Simulation summary

Task: estimate the HSE03 result for Sc$_{2}$O (space group P4/nmm).
Answer: density of states N(E) averaged over approximately E$_{F}$ ± 0.2 eV 0.583 states/eV per atom

Task: estimate the HSE06 hybrid DFT result for InCuTi (space group P6$_{3}$mc) (fixed HfCuIn cell).
Answer: density of states N(E) averaged over approximately E$_{F}$ ± 0.2 eV 0.268 states/eV per atom

Q: What does DFT (PBEsol) give for AsGa$_{3}$N$_{4}$ (space group R3m)?
A: The density of states N(E) averaged over approximately E$_{F}$ ± 0.2 eV is 0.458 states/eV per atom.

Q: What does r2SCAN+SOC give for Ti5Pt3 (space group P-4m2)?
A: The density of states N(E) averaged over approximately E$_{F}$ ± 0.2 eV is 0.702 states/eV per atom.